Simulation summary

Formula  System  Functional  Remark  Entropy of sublimation at 298 K and 1 bar [J/(mol K)]
solid Ti(C9H19O4Si2)2(OSiMe3)2 (C9H19O4Si2 has SMILES C[Si](C)(C)OC(=O)C=C([O-])O[Si](C)(C)C)  molecular crystal, space group C2/c, 2 formula units per primitive cell, hypothetical packing copied from the Zr analogue  rev-vdW-DF2  this method missed its lab check on differences between like compounds; probably too high, as the crystal has no thermal expansion or disorder  285
vaporization of solid ZnBr2 to ZnBr2(g)  framework structure, space group I41/acd, 16 formula units per primitive cell  rev-vdW-DF2  this method missed its lab check on differences between like compounds; probably too high, as the crystal has no thermal expansion or disorder  166